DFT (r2SCAN) run on α-quartz SiO₂ (space group P3₂21), tin–magnesium complex (Sn_{Si}–Mg_{Si}), M_tot = 0 μ_B at q = 0, M_tot = 1 μ_B at q = -1 (remark: it has rearranged away from the named sites; a lower electronic state was found; one vibration describes it poorly; such values missed their lab check) finished: Huang–Rhys factor on the q = 0 potential energy surface, starting from the q = -1 structure = 74, 1D effective phonon energy ħΩ, charge 0, 0/-1 CCD = 26 meV, Huang–Rhys factor on the q = -1 potential energy surface, starting from the q = 0 structure = 180, 1D effective phonon energy ħΩ, charge -1, 0/-1 CCD = 19 meV, spectral width of the emission at T = 0 K (e⁻ capture, initial q = 0) = 0.56 eV
HSE06 on r2SCAN geometries run on amorphous InGaZnO₄ with a low mass density of 4.75 g cm⁻³, Ga atom (bonded to 4 O; 3.96 Å from the defect) at an O vacancy holding two H (charge +2; as one H on metal and a hydroxyl; the missing O was bonded to 2 In and 1 Zn; nearest metals In at 2.0 Å, Zn at 2.5 Å, Zn at 2.8 Å, Zn at 3.7 Å and Ga at 4.0 Å) (remark: such values missed their lab check; a learned potential made the glass; includes a lasting rearrangement of the glass; the sign means little, as η is near 1) finished: C_Q(⁷¹Ga) = 22.7 MHz
RPBE run on Ru (space group P63/mmc), under a constant hydrostatic tension of 2 GPa, in tension along [2-1-10], other stresses relaxed, stress and strain counted from the hydrostatic state finished: σ_true at 1% tensile strain = 4.27 GPa, σ_true at 2.5% tensile strain = 9.94 GPa, σ_true at 5% tensile strain = 17.7 GPa, σ_true at 7.5% tensile strain = 22.9 GPa, σ_true at 10% tensile strain = 26.1 GPa, σ_true at 12.5% tensile strain = 26.7 GPa
rev-vdW-DF2//r2SCAN+rVV10 run on bare W(110), reaction thiophene → C4H4S* (with its ring open), 1.13 nm² cell (remark: not checked against measurements) finished: final-state energy with products adsorbed, relative to reactants at infinite separation = -4.19 eV